Compound; Space group; Case; Functional; Remark; Result
Sr2CuP2O8; C2/m; (001) surface, 6.3 Å film; hybrid DFT (HSE06); not the ground state; surface energy σ 0.4 J m⁻²
Y5Ru4Ni; P4/mmm; (101) surface, 13.2 Å film; r²SCAN+rVV10; -; density of states within about 0.2 eV of the Fermi energy 0.626 states/eV per atom